{"formula": "AlGa₃N₄", "sg": "P-43m", "xc": "PBEsol", "lowest optical phonon at the zone centre (negative if imaginary) [cm⁻¹]": 189.0, "mean electronic relative permittivity": 5.513, "long-wavelength refractive index (mean over directions)": 2.348, "birefringence (extraordinary less ordinary index)": 0.000}
{"formula": "trigonal Mg₃Sb₂", "xc": "MACE-MPA-0+D3(BJ) (machine-learned potential)", "lowest optical phonon at the zone centre (negative if imaginary) [cm⁻¹]": 70.24}